Calculated properties

When Ta8PdPt [P-1] is calculated with SOGGA, the cell volume per atom is 17.0 Å^3/atom.
We ran EV93 on a (10-10) slab of TaW6 (around 10 Å thick, {541} surface in the parent cubic setting, substitutional Re on the outermost W sites) and found that its DOS near EF (about ±0.2 eV) is 0.614 states/eV per atom.
We ran HSE06+D3 on B4TeSe3S4 [P1] and found that its cell volume per atom is 25.6 Å^3/atom.
We ran HSE on the (100) surface of AgNbSe3 [Cmcm] (6.9 Å film) and found that its ionization potential (IP) is 5.84 eV.
When Sn incorporated on the Co sublattice in fluorite-type cobalt disilicide (1-in-8 replacement) is calculated with HSE, the DOS near EF (about ±0.4 eV) is 0.161 states/eV per atom.
When the (100) surface of MoAl4 [I4/m] (thickness t = 9.8 Å) is calculated with GGA-PBEsol, the calculated band gap Eg is 0.00 eV.
We ran r²SCAN on V5Co8 [R-3m] (remark: doubtful) and found that its C13 is 87.85 GPa, its C33 is 272.3 GPa, its C44 is 74.27 GPa, its largest single-site spin moment (m_max) is 1.829 μB, its νH is 0.272 and its polycrystalline longitudinal sound velocity is 6.089 km s⁻¹.
When RbKAg2Cl6 [P-1] is calculated with SevenNet-l3i5 (machine-learned potential) (remark: doubtful: it relaxed to a cell whose proportions differ from the given one's by over 8%), the S-wave velocity of the polycrystalline material is 1.500 km s⁻¹ and the Debye temperature ΘD from the average sound velocity is 154.0 K.
We ran TASK on the (010) surface of Nb8Fe [Fmmm] (9.7 Å film) and found that its vacuum work function is 3.41 eV.
When NbRu2NiAl2 [Amm2] is calculated with r²SCAN, the calculated band gap Eg is 0.00 eV.
When Si incorporated on the P sublattice (site 2 of 2) in Al7P2As3Sb2 [R3m] (1-in-8 replacement) is calculated with HSE, the calculated largest energy gap near the Fermi level is 0.926 eV and the calculated E_gap (HOMO-LUMO) is 0.000 eV.
When the (100) surface of Mg5STe4 [I-4m2] (thickness t = 4.5 Å) is calculated with mBEEF (remark: doubtful: it includes the strain energy of another functional's geometry), the surface formation energy is 0.33 J m⁻².